{"compound": "gaseous GeCl3(OMe)", "system": "name: trichloro(methoxy)germane", "method": "binary-encounter-Bethe (BEB) theory on G0W0 levels//ωB97X-D3(BJ)", "remark": "this method missed its lab check", "peak electron-impact TICS [Å²]": 17.2}
{"compound": "tetragonal molybdenum disilicide", "space_group": "#139", "system": "hydrogen interstitial defect (H_{i}), H2 partial pressure of 1 bar, provided no compound precipitates", "method": "r²SCAN", "remark": "not checked against measurements", "log10 of the equilibrium concentration of dissolved H in atoms per host atom at 100 °C": -20.4, "log10 of the equilibrium concentration of dissolved H in atoms per host atom at 400 °C": -12.9, "log10 of the equilibrium concentration of dissolved H in atoms per host atom at 800 °C": -9.3}
{"compound": "antipolar orthorhombic (Pbca) HfO2 doped with 12.5 cat.% Al, charge-compensated by oxygen vacancies on 3.12% of the O sites", "system": "lattice-matched to the polar phase's (001) plane under +2% biaxial strain, own minimum-energy orientation, cation disorder from a single Hf28Al4O62 SQS", "method": "PBEsol", "remark": "not checked against measurements; a more distorted form of the stress-free polar phase is lower", "ΔE vs. polar Pca21 film [meV per formula unit]": 18.9}
{"compound": "polar orthorhombic (Pca21) ZrO2 with Ga on 12.5% of the cation sites and compensating vacancies on 3.12% of the O sites", "system": "lattice-matched to the polar phase's (001) plane under +2% biaxial strain, own minimum-energy orientation, cation disorder from a single Zr28Ga4O62 SQS", "method": "r2SCAN+rVV10", "remark": "the best-oriented polar phase is strongly distorted", "ECN of Ga": 5.0, "mean bond length around Ga [Å]": 1.959, "ECN of Zr": 6.2, "mean bond length around Zr [Å]": 2.133, "ECN of O": 3.1, "mean bond length around O [Å]": 2.109}
{"compound": "reaction Zr(CH3C(CH2)CH3)CpCl2* → ZrCpCl2* + CH3C(CH2)CH3* on Al-terminated D023-ZrAl3(110)", "method": "rev-vdW-DF2", "zirconium-carbon distance in the activated complex (bond being broken) [Å]": 3.82, "modulus of the imaginary harmonic frequency of the transition structure on a rigid slab [1/cm]": 36, "transition-state net Bader charge of the adsorbate [e]": -1.86, "change in forward activation energy on including zero-point energy [eV]": -0.01}
{"compound": "intermediate of the gas-phase ligand exchange Co(Me-amd)2 + SiH2Cl2 → Co(Me-amd)Cl + SiH2ClN(C(CH3)(NCH3))(CH3)", "system": "quartet, with both the old and the new bonds; Me-amd: N,N'-dimethylacetamidinate", "method": "PBE0-D3(BJ)//ωB97X-D3(BJ)", "remark": "not checked against measurements", "ΔH(298 K) relative to separated reactants [kJ/mol]": -50.8}
{"compound": "OH-terminated amorphous SiO2 (4.1 OH nm⁻²)", "system": "band of the Si-O stretch of OH bonded to Si (mixed with the Si-O stretch of O bonded to Hf and Si; one mode per cell) at the reacting site before the step O-H* + (O)2HfCl2* → (O)3HfCl* + HCl (earlier: HfCl4 binds at O-H and loses Cl as HCl, then the grafted group loses Cl as HCl to another O-H), A_cell = 1.5 nm²", "method": "r2SCAN+rVV10", "remark": "such values missed their lab check in r2SCAN+rVV10; one small patch, and a learned potential made the glass", "harm. freq. [1/cm]": 1004, "harmonic frequency with H replaced by D [1/cm]": 985}
{"compound": "oxygen adatom on palladium (100)", "method": "transition-state theory on RPBE with PBEsol's prefactor", "remark": "the same calculation in r2SCAN+rVV10 missed its lab check on barriers; the slab's magnetism may be an artefact; only a scale, as the barrier is under 3 kT", "surface-diffusion hop rate per path, lowest-barrier direction, 250 °C [s⁻¹]": 1.2e+11, "surface-diffusion hop rate per path, lowest-barrier direction, 400 °C [s⁻¹]": 2.3e+11}
{"compound": "monoclinic arsenic triselenide", "space_group": "#12", "system": "gold interstitial defect (Au_{i}), μ_i = μ_i(pure element) for every species", "method": "rev-vdW-DF2 with HSE06 band edges", "remark": "a lower state may be missing; not checked against measurements", "ΔH_f (E_F = E_VBM + E_g/2) [eV]": 1.19, "ground-state defect charge for E_F − E_V = E_g/2 [e]": 1}
{"compound": "Rh", "space_group": "Fm-3m", "system": "cleavage through a sheet of Nb on Rh sites in the (111) plane, 4.0 Nb per nm² or 1 per 4 primitive cells of the plane, neutral cell, cut between atomic planes 2.19 Å apart", "method": "r²SCAN", "remark": "r2SCAN probably overstates the clean faces' magnetism", "energy per unit area to pull the two half-crystals rigidly apart by 0.25 Å [J m-2]": 0.442, "energy per unit area to pull the two half-crystals rigidly apart by 0.45 Å [J m-2]": 1.104, "energy per unit area to pull the two half-crystals rigidly apart by 0.49 Å [J m-2]": 1.245, "energy per unit area to pull the two half-crystals rigidly apart by 0.65 Å [J m-2]": 1.800, "energy per unit area to pull the two half-crystals rigidly apart by 0.9 Å [J m-2]": 2.580, "energy per unit area to pull the two half-crystals rigidly apart by 1.4 Å [J m-2]": 3.690}
{"compound": "stibnite Sb2S3", "space_group": "Pnma", "system": "interstitial N, with the pure elements as reservoirs", "method": "r2SCAN+rVV10 with HSE06 band edges", "remark": "a lower state may be missing; not checked against measurements", "ΔH_f (E_F = E_VBM + E_g/2) [eV]": 1.78, "ground-state defect charge for E_F − E_V = E_g/2 [e]": -1}
{"compound": "Lu2Ni2In", "space_group": "Cmmm", "system": "(110) top surface, current along [001], single crystal with fully diffuse surfaces, with the a axis shorter than b", "method": "r2SCAN + a Boltzmann size-effect model", "remark": "not checked against measurements; its bulk resistivity comes from a calculation that missed its lab check", "ρ_film (5 nm, 295 K) [μΩ·cm]": 17.7, "ρ_film (10 nm, 295 K) [μΩ·cm]": 15.2, "ρ_film (20 nm, 295 K) [μΩ·cm]": 13.7}